{"formula": "Co3PtNi2", "sg": "P2/m", "xc": "PBEsol+DMFT", "maximum long-time d-shell magnetic moment in the paramagnetic phase [Bohr magnetons]": 1.131, "maximum equal-time d-shell moment [Bohr magnetons]": 1.721, "m*/m_band": 2.538}
{"formula": "RuCoNi2", "sg": "Imm2", "case": "-1.5% uniaxial deformation along [001]", "xc": "PBEsol+DMFT", "maximum long-time d-shell magnetic moment in the paramagnetic phase [Bohr magnetons]": 0.754, "maximum equal-time d-shell moment [Bohr magnetons]": 1.617, "m*/m_band": 1.901}